Computed values

Within r²SCAN, V2CoGa (Immm) is found to have an elastic constant (C44) of 122 GPa, an elastic constant (C55) of 160 GPa and an elastic constant (C66) of 98.7 GPa.